DFT results

Q: What does OFR2 give for Au3Ag7Ga (space group P3, no. 143)?
A: The density of states within about 0.4 eV of the Fermi level is 0.290 states/eV per atom.